Calculated properties

[r2SCAN] Ti4Mo in I4/m, (110) surface, 10.1 Å film: work function = 3.5 eV
[r2SCAN] Ni3Si in I4/mmm, (100) surface, 5.2 Å film: density of states within about 0.2 eV of the Fermi level = 1.146 states/eV per atom
[PBEsol] ordered MgSe0.8Te0.2 in I-4m2, (100) face, 6.4 Å film: calculated smallest direct gap = 2.028 eV
[SevenNet-l3i5 (machine-learned potential)] Cu2FeGeSe4 in Fmm2, bismuth substituting for germanium (BiGe), 1 in 4: substitution energy = 0.4 eV
[BEEF-vdW] HfPt3Se6Te2 in P3m1: density of states within about 0.4 eV of the Fermi level = 0.294 states/eV per atom
[v2-sregTM] VW3Cr2B4 in C2, neutral tungsten-site vacancy (v(W)) (site 1 of 2), 30-atom cell: density of states within about 0.4 eV of the Fermi level = 0.453 states/eV per atom
[r2SCAN] Sc4IrPt2Zn in R-3m, neutral scandium-site vacancy (VSc) (8-fold site), 32-atom cell: density of states within about 0.4 eV of the Fermi level = 0.454 states/eV per atom
[BLYP] Zr2NiCu in P21/m (remark: doubtful: it includes the strain energy of another functional's geometry): energy of formation = -0.3 eV/atom
[PBEsol] Pb2Cd2SnSe5 in R-3m: lowest optical phonon at the zone centre (negative if imaginary) = 34.70 cm⁻¹
[HISS] Ca2MgAu3Al4 in P-4m2, neutral hydrogen interstitial (H(i)), 30-atom cell: density of states within about 0.4 eV of the Fermi level = 0.378 states/eV per atom
[r2SCAN] Fe2AgS3 in Cmce, nitrogen substituting for sulfur (NS) (4-fold site), 1 in 12: lattice constant a = 10.60 Å, lattice constant b = 6.289 Å, lattice constant c = 12.46 Å, mean distance from the doped site to its 2 nearest neighbours = 1.696 Å, change in volume per atom = -3.889 %
[r2SCAN] Sc2SbSe in Pmmn, (001) face, 13.8 Å film: mean distance to the nearest neighbour = 2.796 Å, distance between the film's outermost nuclei = 12.89 Å, shortest distance between two atoms = 2.711 Å
[PBEsol] Cs2Te3 in Immm, neutral Te vacancy (4-fold site), 35-atom cell (remark: doubtful: the moment doesn't fit the electron count, so bands are partly filled on this k-mesh): net spin moment of the cell = 0.753 μB, largest spin moment on one atom = 0.070 μB
[optPBE-vdW] Mg4ZrNb3N8 in R-3m, neutral Mg vacancy (site 1 of 2), 32-atom cell, from the pure elements: defect formation energy = 2.9 eV
[LDA] Cs2TlMnCl6 in Fm-3m, neutral chlorine-site vacancy (VCl), 40-atom cell, from the pure elements (remark: doubtful: it includes the strain energy of another functional's geometry): defect formation energy = 1.7 eV
[HSE06] SrPd2Ga in P63/mmc, neutral strontium-site vacancy (VSr), 32-atom cell, from the pure elements (remark: doubtful: it includes the strain energy of another functional's geometry): defect formation energy = 3.1 eV
[HISS+SOC] SrIn2Bi, (100) surface slab, about 10 Å thick (on the ordered crystal's own axes) (remark: doubtful): density of states within about 0.2 eV of the Fermi level = 0.387 states/eV per atom
[PBEsol] Li3PS2O2 in Fmm2: energy of formation = -1.6 eV/atom
[LDA] In3BiTe4 in I4/mmm: density of states within about 0.4 eV of the Fermi level = 0.484 states/eV per atom
[PBEsol] ZnIn2VO6 in P1, neutral indium-site vacancy (v(In)) (site 1 of 2), 30-atom cell: net spin moment of the cell = 0.000 μB, largest spin moment on one atom = 0.000 μB
[r2SCAN] ordered Sn0.125Ge0.875 in C2/m, neutral germanium-site vacancy (VGe) (site 2 of 5), 32-atom cell: mean outward shift of the defect site's first shell of neighbours = -0.388 Å, largest shift of a host atom = 0.921 Å
[RS-DDH] Cs4CuAg3O4 in Fmm2: calculated band gap = 3.5 eV
[PET-OMat-S (machine-learned potential)] Ni6Zn8Ga in R-3: bulk modulus = 110 GPa
[HISS] HfZrTi2S8, sheet: calculated widest gap near the Fermi level = 1.781 eV, calculated gap between filled and empty levels = 1.781 eV